Computed values

Task: estimate the r2SCAN+rVV10 result for wurtzite AlN with Sr on 25% of the cation sites and Ti on 25% of the cation sites (stress-free, one quasi-random Al24Sr12Ti12N48 cell).
Answer: effective coordination of N atoms 3.0 and mean interatomic distance from N to its bonded neighbors 1.919 Å

Task: estimate the r2SCAN+rVV10 result for Mg and Zr co-doped wurtzite GaN (12.5% and 12.5% of cation sites, respectively) (cell and ions relaxed to zero stress, single Ga₃₆Mg₆Zr₆N₄₈ SQS cell).
Answer: effective coordination of N atoms 3.9 and mean interatomic distance from N to its bonded neighbors 1.976 Å

Task: estimate the r2SCAN+rVV10 result for layered hexagonal (held flat) GaN with Mg on 4.17% of the cation sites and Ti on 4.17% of the cation sites (stress-free, one quasi-random Ga44Mg2Ti2N48 cell).
Answer: effective coordination of N atoms 3.6 and mean interatomic distance from N to its bonded neighbors 1.949 Å

Q: What does r2SCAN+rVV10 give for tetragonal (P42/nmc) ZrO₂:Nb,N with Nb at a cation-site fraction of 3.12% and N at an anion-site fraction of 1.56% (cell and ions relaxed to zero stress, single Zr₃₁NbO₆₃N SQS cell)?
A: The effective coordination of N atoms is 2.5 and the mean interatomic distance from N to its bonded neighbors is 2.016 Å.